First-principles data

Crystal & Space group & System & Method & Result \\
\hline
ZrIrCoAl & F-43m, #216 & - & LDA & V/N 14.3 Å³/atom \\
BaLaCuSe3 & Cmcm, #63 & - & r2SCAN+D3(BJ) & E_form -1.88 eV per atom \\
Zr4CoPd & P4/mmm, #123 & - & r²SCAN & electronic DOS in a window of about ±0.2 eV centered on the Fermi energy 0.818 states/eV per atom; spin polarization around the Fermi energy 6.10 %; max. atomic spin moment ms 1.527 μ_B \\
BaAlGaB2O7 & R3, #146 & uniaxial strain ε = +2.4% along [11-20] & GGA-PBEsol & lowest ω_opt(Γ) (< 0 if imaginary) 40.80 cm⁻¹; mean high-frequency relative permittivity 2.643; direction-averaged n(0) 1.626 \\